First-principles data

At the DFT (LDA) level, cubic nickel rhodium silicide NiRh3Si8 (Pm-3m, no. 221) (remark: doubtful: it includes the strain energy of another functional's geometry) shows a NiSi2–RhSi2 mixing energy (Fm-3m endmembers as reference) of -24.59 meV per atom.